Computed values

formula, space group, case, method, remark, result
Si, Fd-3m, "ordered Sn-for-Si substitution (1 per 32 Si sites), neutral Si31Sn cell of symmetry I-43m, in tension along [111], other stresses relaxed", DFT-r2SCAN, not checked against measurements; earlier instabilities weren't tested, ideal strength in tension (first peak of the true stress vs. strain curve) 20.4 GPa; engineering strain at the peak of the tensile stress–strain curve 17.5 %; solute-induced relative change in the host's ideal strength in tension -4.5 %
AlN, P63mc, "ordered Ge-for-Al substitution (1 per 8 Al sites), wurtzite structure, neutral Al7GeN8 cell of symmetry P3m1, in tension along [0001], other stresses relaxed", DFT-PBEsol, not checked against measurements; earlier instabilities weren't tested, ideal strength in tension (first peak of the true stress vs. strain curve) 30.7 GPa; engineering strain at the peak of the tensile stress–strain curve 14.6 %; solute-induced relative change in the host's ideal strength in tension -25.2 %
bcc Mo Σ3(111)[1-10] symmetric tilt grain boundary with interstitial C, -, "one C atom per 0.17 nm² of boundary, pulled along its normal at 0 K with the lateral lattice held, 30-site bicrystal 4.5 Å across at its narrowest with boundaries 14 Å apart", DFT-PBEsol, "not checked against measurements; a rearranged structure's, as it gave way in part first, so it may depend much on the loading steps; usually a few % past an instability", ideal tensile strength (maximum normal stress) 41.1 GPa